Calculated properties

We ran BEEF-vdW on rev-vdW-DF2 geometries on an ordered monolayer of C6H6O (R-OH → RO* + H*, R = phenyl, H* on a surface anion) on bare monoclinic ZrO2(-111) substrate (remark: this kind of calculation missed its lab check) and found that its packing density with the lowest energy per molecule (out of 2.25 and 4.51) is 2.25 molecules/nm².
We ran BEEF-vdW on rev-vdW-DF2 geometries on an ordered monolayer of the phosphonic acid C8H19O3P (R-PO(OH)2 → RPO3* + H2, R = octyl) on adsorbate-free Ir(111) surface (remark: this kind of calculation missed its lab check) and found that its packing density with the lowest energy per molecule (out of 3.93, 4.49 and 5.24) is 3.93 molecules/nm².
We ran BEEF-vdW on rev-vdW-DF2 geometries on an ordered monolayer of the phosphonic acid C4H11O3P (R-PO(OH)2 → RPO3H* + ½ H2, R = butyl) on adsorbate-free Ru(10-10) surface (remark: this kind of calculation missed its lab check) and found that its packing density with the lowest energy per molecule (out of 3.49 and 4.36) is 4.36 molecules/nm².
When an ordered monolayer of the sulfonic acid C8H18O3S (R-SO3H → RSO3* + H*, R = octyl, H* on a surface anion) on clean hexagonal La2O3(0001) slab is calculated with r²SCAN+rVV10 on rev-vdW-DF2 geometries (remark: this kind of calculation missed its lab check; at one density or more, includes a rearrangement of the surface), the packing density with the lowest energy per molecule (out of 2.99, 3.74 and 4.99) is 2.99 molecules/nm².